First-principles data

Calculations on a Mo atom (in Cl2HMoO2; bonded to 2 O, H and 2 Cl, and to Ge of the surface) of reacted MoO2Cl2 (split into Cl2MoO (on Ge and H) and O (on Ge and Si)) on Si0.5Ge0.5(100), with OH on each dimer's Si and H on its Ge, on alternate sides of the row (coverage 0.82 per nm²) with r2SCAN+rVV10 (remark: one random arrangement of the alloy; other products may be lower) yield a height above the adsorbate-free surface's top heavy atom of 0.4 Å.